Computed values

| formula | system | theory | remark | NQCC C_Q for ¹⁷O [MHz] | EFG asymmetry parameter η |
|---|---|---|---|---|---|
| reduced-density amorphous InGaZnO4 (ρ = 5.53 g cm⁻³) | O atom (bonded to 4 In at 2.10 to 2.33 Å), non-defective cell, melt-quench realization 8 | r2SCAN | such values missed their lab check; a learned potential made the glass | 2.14 | 0.64 |